Simulation summary

crystal & space group & theory & remark & result \\
\hline
cubic CoCu$_{4}$In & F$\bar{4}$3m & PBEsol & not the ground state & density 9.256 g/cm³; mean distance to the nearest neighbour 2.515 Å; lattice constant a 6.747 Å; mean distance from the Co site to its 16 nearest neighbours 2.827 Å \\
monoclinic Au$_{6}$As$_{3}$Te$_{2}$Se & Cm & PBEsol & doubtful & density 11.50 g/cm³; lattice constant a 7.154 Å; lattice constant b 11.47 Å; β of the conventional cell 111.7 ° \\